Simulation summary

MnInAl (space group P42/mmc)
functional: r²SCAN
remark: not the ground state; doubtful
GH: 42.88 GPa
VRH Young's modulus: 105.5 GPa
C11: 145.1 GPa
C12: 3.04 GPa
C13: 35.78 GPa
C33: 151.4 GPa

orthorhombic Lu₂InGaN₄ (space group Amm2)
functional: LDA
GH: 43.55 GPa
VRH Young's modulus: 118.9 GPa
Hill-averaged Poisson ratio: 0.365
longitudinal sound velocity vl (polycrystalline): 4.913 km/s
shear sound speed (polycrystalline): 2.262 km/s